CsAgHg2I6 (P21) by r²SCAN+rVV10 → atomic volume 40 Å^3/atom